DFT results

Q: What does the Wannier-Mott model (on r2SCAN's masses and permittivity) give for NaAlTe<sub>2</sub> (I4/mcm) (remark: by the Wannier-Mott model)?
A: The lowest singlet exciton binding energy based on G0W0 quasiparticle energies is 0.07 eV.